| Formula | Space group | Theory | Average electron effective mass [mₑ] |
|---|---|---|---|
| Tl2Zn3TcF12 | R-3m | DFT (r2SCAN) | 37.00 |
| CsKBr2F2 | I4mm | r2SCAN+rVV10 | 1.60 |